Computed values

Calculations on the reaction HCOOH* → HCOO* + H* on Pt(111) with rev-vdW-DF2 yield a length of the breaking O-H bond in the transition state of 1.70 angstrom, a magnitude of the imaginary vibrational wavenumber at the saddle point, slab kept rigid of 279 cm-1, a net adsorbate charge at the transition state from Bader analysis of -0.27 e and a ΔE<sub>ZPE</sub>‡ for the forward reaction of -0.13 eV.

Calculations on the splitting of surface-bound CH<sub>3</sub>CH<sub>2</sub>OH into surface-bound CH<sub>3</sub>CH<sub>2</sub>O and one hydrogen adatom on ruthenium (0001) precovered with methylcyclopentadienyl at an areal density of 1.9 nm⁻² (surface cell area 1.59 nm²) with rev-vdW-DF2 yield a length of the breaking O-H bond in the transition state of 1.41 angstrom, a magnitude of the imaginary vibrational wavenumber at the saddle point, slab kept rigid of 1138 cm-1, a net adsorbate charge at the transition state from Bader analysis of -0.40 e and a ΔE<sub>ZPE</sub>‡ for the forward reaction of -0.23 eV.